Computed values

Compound & Space group & Case & Theory & Result \\
\hline
NiAlCrO$_{4}$ & Imma, no. 74 & - & r2SCAN+U & calculated E$_{g}$ 2.36 eV \\
monoclinic cobalt diantimonide(11$\bar{1}$) surface & - & non-spin-polarized & r2SCAN & workfunction 4.43 eV \\
Ni8Pt8B & I4/mmm & - & r2SCAN & mass density 15.61 g cm⁻³; energy above the lowest-energy combination of other phases 38 meV/atom; atomization energy per atom 5.35 eV/atom; D(E$_{F}$) 0.82 per eV per atom \\
LaBiO & P4/nmm, no. 129 & compare: mixture & PBEsol & PBEsol equilibrium volume 23.96 Å³/atom; E$_{form}$ at the PBEsol level -2.246 eV/atom \\
Sr4Sm4Ga3AlO16 & P4mm & - & r2SCAN & electron density-of-states effective mass 0.49 m_0; DOS effective mass m$_{d}$* for holes 7.15 m_0; r2SCAN-calculated average m$_{h}$* 1.84 m_0; minimum CB to CB+1 separation ΔE$_{min}$ around the CBM 0.60 eV; effective electron mass m$_{n}$* in the direction of lowest mass 0.33 m_0; effective electron mass m$_{n}$* in the direction of largest mass 1.45 m_0 \\
Zr$_{2}$Hg$_{4}$In$_{2}$N & P$\bar{3}$m1, no. 164 & - & r2SCAN+rVV10 & heat of formation -0.52 eV/atom \\
RaNiP2O7 & P21/c & - & r2SCAN+U & compression modulus 62 GPa \\
PtZn$_{3}$(114) surface & I4/mmm, no. 139 & - & r2SCAN & surface energy per unit area 1.01 J/m^2 \\